Task: estimate the PBEsol result for PbTl2HgCl4 [C2/m, #12].
Answer: harmonic average of the effective mass of holes over crystal directions 0.492 m_e, Voigt–Reuss–Hill shear modulus 7.37 GPa, Hill Young's modulus E_H 19.59 GPa, Hill-averaged Poisson ratio 0.330 and speed of sound (longitudinal, polycrystalline) 2.074 km/s

Q: What does r2SCAN give for Co2BaSb2 [I4/mmm, #139] (cell parameters taken from BaRh2Sb2)?
A: The frequency of the lowest Γ-point optical mode (negative values denote imaginary frequencies) is 62.63 cm-1.

Task: estimate the LDA result for BiAgFr2Cl6 [Fm-3m, #225].
Answer: calculated VBM–CBM gap 1.61 eV

Task: estimate the PBEsol result for NbMo2 [Cmme] (remark: without LO-TO splitting).
Answer: highest phonon wavenumber at q = 0 (without LO–TO splitting) 261 cm-1

Q: What does r2SCAN give for Heusler InPd2Zr?
A: The volume per atom is 17.9 A^3/atom.

Task: estimate the PBEsol result for LiRbTeF6 [P312, #149].
Answer: heat of formation -2.47 eV per atom

Task: estimate the LDA result for hexagonal diamond Si ([1-100]–[0001] shear strain: +3%).
Answer: calculated minimum direct band gap 0.939 eV
Experimentally, unstrained Si (phase not stated) has a smallest direct gap of 3.4 eV (4.2 K, at Γ point).

Q: What does PET-OMAD-S (machine-learned potential) give for IrRh2V [P4/mmm, #123]?
A: The frequency of the lowest Γ-point optical mode (negative values denote imaginary frequencies) is 128.8 cm-1.

Task: estimate the vdW-DF-cx result for Ge2Sn2TeSSe2 [Cm].
Answer: alloy formation enthalpy from the Cm parent compounds GeSnSSe and GeSnTeSe 8.335 meV/atom

Task: estimate the HSE06 result for Al3BP4 [P-4m2].
Answer: calculated VBM–CBM gap 1.72 eV

Q: What does r2SCAN give for AuSr2 [I4/mcm, #140]?
A: The lattice constant a is 7.655 Å, the c is 7.356 Å, the ρ is 5.734 g/cm³ and the mean distance to the closest neighbouring atom is 3.339 Å.

Q: What does PET-OMat-S (machine-learned potential) give for Hg2Zn2Se3Te [P-4m2]?
A: The volume per atom is 28.4 A^3/atom.

Q: What does r2SCAN give for Co2LaSrN2 [P-4m2, #115] (remark: doubtful: a missing or small moment may come from starting with too little spin, or none; without LO-TO splitting)?
A: The highest phonon wavenumber at q = 0 (without LO–TO splitting) is 766 cm-1.

Q: What does r2SCAN give for LiSc2In [Cmcm]?
A: The ρ is 4.072 g/cm³, the mean distance to the closest neighbouring atom is 3.013 Å, the lattice constant a is 6.676 Å, the lattice parameter b is 10.41 Å, the c is 4.966 Å and the average distance from the Li site to its 12 nearest neighbors is 3.128 Å.

Task: estimate the r2SCAN+rVV10 result for AlInN2 [I-42d, #122] (-1.5% axial strain in the [001] direction).
Answer: calculated minimum direct band gap 1.782 eV
Measurements on Al0.5In0.5N (alloy, wurtzite, P63mc) find an optical gap of 2.56 eV (film, sputtered on sapphire, degenerate n-type 10^20-10^21 cm-3, Burstein-Moss shifted).

Task: estimate the LDA result for PbO2 [C2/m, #12] (remark: doubtful: it includes the strain energy of another functional's geometry).
Answer: heat of formation -1.15 eV per atom
In the lab, PbO2 (plattnerite, P42/mnm) shows a formation enthalpy of -277.4 kJ/mol (298.15 K).

Q: What does HISS give for Pd [Fm-3m] (+0.75% biaxial strain in the (111) plane)?
A: The calculated VBM–CBM gap is 0.00 eV.
In experiments on unstrained Pd (Fm-3m), the band gap is 0 eV (a metal, no gap).

Task: estimate the PET-OMAD-S (machine-learned potential) result for Cd2HgSTe2 [Cm, #8].
Answer: Voigt–Reuss–Hill shear modulus 13.94 GPa, Hill Young's modulus E_H 37.94 GPa, Hill-averaged Poisson ratio 0.360, speed of sound (longitudinal, polycrystalline) 3.163 km/s, v_t (polycrystal) 1.478 km/s and θ_D^el 157.9 K

Task: estimate the HSE06 result for CaSrCs2H6 [Fm-3m, #225].
Answer: volume per atom 21.3 A^3/atom

Task: estimate the PBEsol result for CuHf3 [P4/mmm, #123].
Answer: frequency of the lowest Γ-point optical mode (negative values denote imaginary frequencies) 80.13 cm-1, basal-plane resistivity due to electron-phonon scattering at 300 K 35.41 μΩ cm, e-ph resistivity at 300 K (I ∥ c) 56.59 μΩ cm, λ_e-ph 0.401 and electronic MFP λ_e (T = 300 K) 4.064 nm

Q: What does HSE12s give for Sc3CoAl3Sn2 [P-62m]?
A: The density of electronic states g(E) within roughly 0.2 eV on either side of the Fermi level is 0.233 states/eV per atom.

Task: estimate the PBEsol result for KIF6 [R-3, #148].
Answer: heat of formation -2.01 eV per atom

Q: What does PBEsol give for Ca3SrS4 [P4/mmm, #123]?
A: The frequency of the lowest Γ-point optical mode (negative values denote imaginary frequencies) is 72.72 cm-1, the average ε_∞ is 5.123, the directionally averaged long-wavelength refractive index is 2.263 and the refractive index difference n_e − n_o is 0.002.

Q: What does r2SCAN give for Ba2SH2 [I4/mmm, #139]?
A: The volume per atom is 22.8 A^3/atom.